Computed values

Q: What does rev-vdW-DF2 give for hexagonal BN (+2% equibiaxial strain in (0001), other strain components zero)?
A: The energy difference ΔE with respect to the unstrained lattice is 22.59 meV per atom and the ⟨σ$_∥$⟩ (tension positive) is 19.66 GPa.

Task: estimate the DFT-PBE result for rhombohedral Sb (biaxial ε$_∥$ = +3.6%, (0001) plane).
Answer: energy difference ΔE with respect to the unstrained lattice 22.32 meV per atom and ⟨σ$_∥$⟩ (tension positive) 3.022 GPa

Q: What does SevenNet-l3i5 (machine-learned potential) give for matlockite (PbFCl) (P4/nmm) (+3% equibiaxial strain in (001), other strain components zero)?
A: The energy difference ΔE with respect to the unstrained lattice is 11.23 meV per atom and the ⟨σ$_∥$⟩ (tension positive) is 2.698 GPa.

Q: What does SevenNet-l3i5 (machine-learned potential) give for ZnMg$_6$O$_7$ (C2/m) (biaxial ε$_∥$ = +1%, (100) plane)?
A: The energy difference ΔE with respect to the unstrained lattice is 1.911 meV per atom and the ⟨σ$_∥$⟩ (tension positive) is 3.125 GPa.

Q: What does DFT-PBEsol give for low quartz (SiO$_2$) (uniaxially strained by +2% along [0001])?
A: The energy difference ΔE with respect to the unstrained lattice is 1.148 meV per atom and the uniaxial tensile stress (negative in compression) is 1.755 GPa.

Q: What does PET-OMat-S (machine-learned potential) give for Ga$_4$Pd$_4$ZrSr (P4mm) (-4.5% equibiaxial strain in (001), other strain components zero)?
A: The energy difference ΔE with respect to the unstrained lattice is 49.19 meV per atom and the ⟨σ$_∥$⟩ (tension positive) is -10.38 GPa.

Q: What does DFT-PBE give for Zn$_3$PBi (Pmm2) (+2.4% equibiaxial strain in (001), other strain components zero) (remark: doubtful)?
A: The energy difference ΔE with respect to the unstrained lattice is 7.686 meV per atom.

Task: estimate the DFT (LDA) result for In2AlP2As (Cm) (-1% uniaxial strain along [010]).
Answer: energy difference ΔE with respect to the unstrained lattice 0.736 meV per atom and uniaxial tensile stress (negative in compression) -0.987 GPa

Q: What does DFT-PBE give for TiSi$_2$O$_6$ (C2) (biaxial ε$_∥$ = -1%, (100) plane)?
A: The energy difference ΔE with respect to the unstrained lattice is 0.538 meV per atom and the ⟨σ$_∥$⟩ (tension positive) is -0.610 GPa.

Q: What does SevenNet-l3i5 (machine-learned potential) give for YGaIn$_2$N$_4$ (Pm) (uniaxially strained by -2% along [001])?
A: The energy difference ΔE with respect to the unstrained lattice is 2.505 meV per atom and the uniaxial tensile stress (negative in compression) is -2.560 GPa.

Q: What does PBE+D3(BJ) give for ordered MoS$_{0.75}$SeTe$_{0.25}$ (Pm) (uniaxially strained by -0.5% along [010])?
A: The energy difference ΔE with respect to the unstrained lattice is 0.321 meV per atom and the uniaxial tensile stress (negative in compression) is -0.938 GPa.

Task: estimate the SevenNet-0+D3(BJ) (machine-learned potential) result for Bi4Se3Te3 (Pm) (+1.5% biaxial strain in the (001) plane).
Answer: energy difference ΔE with respect to the unstrained lattice 1.784 meV per atom and ⟨σ$_∥$⟩ (tension positive) 0.629 GPa

Task: estimate the DFT-PBEsol result for ordered AlAs$_{0.5}$Sb$_{0.5}$ (P3m1) (biaxial ε$_∥$ = -2%, (0001) plane).
Answer: energy difference ΔE with respect to the unstrained lattice 9.065 meV per atom and ⟨σ$_∥$⟩ (tension positive) -2.834 GPa

Q: What does rigid-ion Morse (force field) give for Sr2ZrTiO6 (I4/m) (+1.5% biaxial strain in the (100) plane, other dimensions held)?
A: The energy difference ΔE with respect to the unstrained lattice is 6.971 meV per atom and the ⟨σ$_∥$⟩ (tension positive) is 5.462 GPa.

Q: What does SevenNet-l3i5 (machine-learned potential) give for Na$_3$Sb (Pmm2) (uniaxially strained by +2.4% along [010])?
A: The energy difference ΔE with respect to the unstrained lattice is 1.626 meV per atom and the uniaxial tensile stress (negative in compression) is 0.763 GPa.

Q: What does SevenNet-0 (machine-learned potential) give for face-centered cubic Al (biaxial ε$_∥$ = -1.2%, (110) plane)?
A: The energy difference ΔE with respect to the unstrained lattice is 1.531 meV per atom and the ⟨σ$_∥$⟩ (tension positive) is -1.244 GPa.

Task: estimate the PET-OMat-S (machine-learned potential) result for Ni3N (P6322) (-2% biaxial strain in the (0001) plane).
Answer: energy difference ΔE with respect to the unstrained lattice 6.403 meV per atom and ⟨σ$_∥$⟩ (tension positive) -5.355 GPa

Task: estimate the rev-vdW-DF2 result for Nb3MoSe8 (Pmm2) (-1.5% biaxial strain in the (010) plane) (remark: doubtful).
Answer: energy difference ΔE with respect to the unstrained lattice 5.365 meV per atom

Task: estimate the MACE-MPA-0 (machine-learned potential) result for elpasolite Cs2LiYCl6 (Fm-3m) (+1% biaxial strain in the (110) plane, other dimensions held).
Answer: energy difference ΔE with respect to the unstrained lattice 0.825 meV per atom and ⟨σ$_∥$⟩ (tension positive) 0.429 GPa

Task: estimate the GFN1-xTB (tight binding) result for Ge3Si (P-4m2) (-2% biaxial strain in the (100) plane).
Answer: energy difference ΔE with respect to the unstrained lattice 8.203 meV per atom and ⟨σ$_∥$⟩ (tension positive) -2.689 GPa

Q: What does MACE-MPA-0+D3(BJ) (machine-learned potential) give for ordered InTe$_{0.5}$Se$_{0.5}$ (Cm) (uniaxial ε_[100] = -2.4%, ε$_⊥$ = 0)?
A: The energy difference ΔE with respect to the unstrained lattice is 3.323 meV per atom and the uniaxial tensile stress (negative in compression) is -1.378 GPa.

Task: estimate the DFT (r2SCAN) result for W$_2$Ta$_5$C$_7$ (R$\bar{3}$m) (biaxial ε$_∥$ = +2.25%, (0001) plane) (remark: doubtful).
Answer: energy difference ΔE with respect to the unstrained lattice 20.88 meV per atom

Task: estimate the DFT-PBE result for SnSi4C5 (Imm2) (-4.5% biaxial strain in the (001) plane).
Answer: energy difference ΔE with respect to the unstrained lattice 60.29 meV per atom and ⟨σ$_∥$⟩ (tension positive) -19.82 GPa

Q: What does GFN1-xTB (tight binding) give for wurtzite BAs (P6$_3$mc) (biaxial ε$_∥$ = -2.4%, (0001) plane)?
A: The energy difference ΔE with respect to the unstrained lattice is 20.93 meV per atom and the ⟨σ$_∥$⟩ (tension positive) is -11.26 GPa.